Simulation summary

[rev-vdW-DF2//r²SCAN+rVV10] clean Cu(111) surface after uptake of 4.6 Br atoms/nm², reaction Br(g) → Br(surface), surface area of 0.66 nm² per cell (remark: r2SCAN+rVV10 missed its lab check): mean differential reaction energy over the range from zero to this coverage = -3.08 eV